| formula | system | theory | remark | lower limit of the ALD temperature window (scanned from 50 to 400 °C) [°C] |
|---|---|---|---|---|
| Rh(EtCp)(CO)2/O₂ thermal ALD process for Rh on Rh(111) | doses: 10 Pa for 2 s then 100 Pa for 10 s, with 5 s purges | a mean-field microkinetic model on optB88-vdW//rev-vdW-DF2 (worse than guessing on published processes) | this model missed its lab check; the model has no sink for the precursor's carbon, so any that stays limits growth | 175 |
| AB-type thermal ALD of Ru on the Ru(0001) surface (A = Ru(cymene)(TMM), B = HCOOH) | doses: 10 Pa for 2 s then 100 Pa for 10 s, with 5 s purges, cymene: p-cymene, tmm: trimethylenemethane | a mean-field microkinetic model on rev-vdW-DF2 (worse than guessing on published processes) | this model missed its lab check; the model has no sink for the precursor's carbon, so any that stays limits growth; rests on which adsorbates are assumed to crowd each other; the precursor may go on decomposing, so the real window may end far lower; the film may be impure | 400 |